- In$_{2}$PdY$_{6}$ in #189: DFT-r2SCAN lattice constant a 8.765 Å, lattice constant c 3.831 Å, density 5.665 g/cm³, mean distance to the nearest neighbour 3.116 Å
- Ba2SnTiO6 in Fm-3m: DFT-r2SCAN calculated smallest direct gap 3.453 eV
- AgAu$_{3}$Bi$_{4}$O$_{8}$ in #166: DFT-PBEsol hole mass (harmonic mean over directions) 1.009 m_e, shear modulus (Hill average) 16.75 GPa, Young's modulus (Hill average) 47.66 GPa, elastic constant C11 125.9 GPa, elastic constant C12 68.40 GPa
- Cs$_{2}$HfLi$_{2}$S$_{4}$ in #21: r²SCANh calculated band gap 4.12 eV
- CdNb2O6 in C2/m: DFT-r2SCAN longest distance from Cd to its first shell of neighbours 2.389 Å
- RbTlZn2As2 in P-3m1: PET-OMat-S (machine-learned potential) formation energy -0.27 eV per atom
- Ba$_{2}$O$_{4}$Sn in #70: r²SCAN+D3(BJ) (remark: doubtful) hole mass (harmonic mean over directions) 1.932 m_e
- hexagonal CdTe: DFT-HSE06 lattice constant a 4.636 Å, lattice constant c 7.597 Å, density 5.638 g/cm³, mean distance to the nearest neighbour 2.841 Å, shortest distance from Te to its first shell of neighbours 2.841 Å, longest distance from Te to its first shell of neighbours 2.846 Å [experiment: a = 4.57, c = 7.47 Å (hexagonal), density = 5.9 g/cm³ (wurtzite, 300 K)]
- Mo$_{2}$O$_{8}$PbSr in #82: DFT-PBEsol volume 14.6 Å³ per atom
- CoInNi$_{2}$ in #119: DFT-r2SCAN (remark: doubtful) density of states within about 0.2 eV of the Fermi level 1.241 states/eV per atom, mean Fermi velocity 1.908 10⁵ m/s, spin polarisation near the Fermi level -72.26 %
- AlLa$_{12}$Zn$_{3}$ in #123: PET-OMat-S (machine-learned potential) volume 30.7 Å³ per atom
- Ag$_{2}$Se$_{3}$ in #166: r²SCAN+D3(BJ) density 7.388 g/cm³, mean distance to the nearest neighbour 2.679 Å, lattice constant a 3.857 Å, lattice constant c 23.69 Å, mean distance from the Se site to its 6 nearest neighbours 2.755 Å